Simulation summary

We ran r²SCAN on Cu4IBr2Cl [I-42m] and found that its valence-band separation E$_{v1}$ − E$_{v2}$ is 0.00 eV.
When alpha-P$_{4}$S$_{5}$ is calculated with r²SCAN+rVV10, the valence-band separation E$_{v1}$ − E$_{v2}$ is 0.00 eV.
When AcK$_{2}$NdO$_{4}$ [#10] is calculated with r²SCAN, the valence-band separation E$_{v1}$ − E$_{v2}$ is 0.10 eV.
We ran r²SCAN on BiO$_{6}$Y$_{3}$ [#148] and found that its valence-band separation E$_{v1}$ − E$_{v2}$ is 0.43 eV.
We ran r²SCAN+rVV10 on Cl$_{8}$Cs$_{3}$HgK$_{3}$ [#166] and found that its valence-band separation E$_{v1}$ − E$_{v2}$ is 0.00 eV.
When MoO2Cl2·H2O [Pmn21] is calculated with r²SCAN+rVV10, the valence-band separation E$_{v1}$ − E$_{v2}$ is 0.00 eV.
When Ba3As2S8 [P-3m1] is calculated with r²SCAN+rVV10, the valence-band separation E$_{v1}$ − E$_{v2}$ is 0.21 eV.
We ran r²SCAN+rVV10 on C3H6Cl4N3O2P3 [Cmc21] and found that its valence-band separation E$_{v1}$ − E$_{v2}$ is 0.00 eV.
When Cs2RbScBr6 [Pmmn] is calculated with r²SCAN+rVV10, the valence-band separation E$_{v1}$ − E$_{v2}$ is 0.00 eV.
When C2HO2Cl3 [P21/c] is calculated with r²SCAN+rVV10, the valence-band separation E$_{v1}$ − E$_{v2}$ is 0.00 eV.
We ran r²SCAN+rVV10 on C$_{13}$H$_{13}$ClO$_{5}$ [#5] and found that its valence-band separation E$_{v1}$ − E$_{v2}$ is 0.00 eV.
We ran r²SCAN+rVV10 on C18H8N4O2 [C2/m] and found that its valence-band separation E$_{v1}$ − E$_{v2}$ is 0.40 eV.
When BaO$_{2}$ [#15] is calculated with r²SCAN, the valence-band separation E$_{v1}$ − E$_{v2}$ is 0.04 eV.
We ran r²SCAN+rVV10 on AgBr$_{5}$Cs$_{2}$Pd [#123] and found that its valence-band separation E$_{v1}$ − E$_{v2}$ is 0.44 eV.
When DyLi$_{3}$Pm$_{2}$S$_{6}$ [#12] is calculated with r²SCAN, the valence-band separation E$_{v1}$ − E$_{v2}$ is 0.12 eV.
We ran r²SCAN+rVV10 on Br$_{8}$Ca$_{3}$Rb$_{2}$ [#12] and found that its valence-band separation E$_{v1}$ − E$_{v2}$ is 0.00 eV.
When Ac$_{2}$ErHoO$_{6}$ [#14] is calculated with r²SCAN, the valence-band separation E$_{v1}$ − E$_{v2}$ is 0.00 eV.
We ran r²SCAN+rVV10 on KPaSb$_{2}$ [#166] and found that its valence-band separation E$_{v1}$ − E$_{v2}$ is 0.00 eV.
We ran r²SCAN on LaAgW2O8 [C2/m] and found that its valence-band separation E$_{v1}$ − E$_{v2}$ is 0.03 eV.
When Br$_{6}$HK$_{2}$Sc [#2] is calculated with r²SCAN+rVV10, the valence-band separation E$_{v1}$ − E$_{v2}$ is 0.00 eV.
We ran r²SCAN+rVV10 on Li2In2TeSe3 [C2] and found that its valence-band separation E$_{v1}$ − E$_{v2}$ is 0.10 eV.
We ran r²SCAN on GaPOSe3 [P1] and found that its valence-band separation E$_{v1}$ − E$_{v2}$ is 0.35 eV.
We ran r²SCAN on Rb2AlH2F3 [Cmmm] and found that its valence-band separation E$_{v1}$ − E$_{v2}$ is 0.93 eV.
When C$_{2}$Cs$_{2}$O$_{6}$Pb [#166] is calculated with r²SCAN, the valence-band separation E$_{v1}$ − E$_{v2}$ is 0.05 eV.
We ran r²SCAN on AsCuP [#14] and found that its valence-band separation E$_{v1}$ − E$_{v2}$ is 0.26 eV.
We ran r²SCAN+rVV10 on Nb3SeI3Br3Cl [P3m1] and found that its valence-band separation E$_{v1}$ − E$_{v2}$ is 0.00 eV.
We ran r²SCAN on CeNa$_{8}$O$_{18}$Si$_{6}$ [#166] and found that its valence-band separation E$_{v1}$ − E$_{v2}$ is 0.00 eV.
When NaPaRb$_{2}$Te$_{4}$ [#10] is calculated with r²SCAN+rVV10, the valence-band separation E$_{v1}$ − E$_{v2}$ is 0.07 eV.
When Rb3K2TlBr6 [C2/m] is calculated with r²SCAN+rVV10, the valence-band separation E$_{v1}$ − E$_{v2}$ is 0.65 eV.
When Ag$_{2}$Cl$_{6}$RbSb [#146] is calculated with r²SCAN+rVV10, the valence-band separation E$_{v1}$ − E$_{v2}$ is 0.00 eV.
We ran r²SCAN on CdGe$_{2}$Na$_{4}$Se$_{6}$ [#5] and found that its valence-band separation E$_{v1}$ − E$_{v2}$ is 0.01 eV.
When B$_{12}$ClH$_{12}$K$_{3}$ [#166] is calculated with r²SCAN, the valence-band separation E$_{v1}$ − E$_{v2}$ is 0.00 eV.